ordered Hg₀.₅Cd₀.₅ (R-3m) was studied in r2SCAN meta-GGA, where its volume equals 23.4 Å³/atom. Within r2SCAN meta-GGA, Pt₆PdLi (Fm-3m) is found to have a volume of 14.8 Å³/atom. Within r2SCAN meta-GGA, Ta5GaGe2 (I4/mcm) is found to have a volume of 16.5 Å³/atom. Y2Zn5Si (P21/m) was studied in r2SCAN+rVV10, where its volume equals 18.1 Å³/atom.